| Formula | System | Method | Wiberg bond order from Ga to the ligand's sulfuryl O | Smallest WBI between Ga and a coordinated water molecule | Maximum Ga–OH₂ Wiberg bond index |
|---|---|---|---|---|---|
| [Ga(CH3O3S)(H2O)5]²⁺ complex in water | octahedral, singlet, ligand bound by 1 sulfuryl O; ligand, in any protonation state: methanesulfonate | ωB97M-V/SMD//B3LYP-D4 with no outer waters | 0.48 | 0.39 | 0.41 |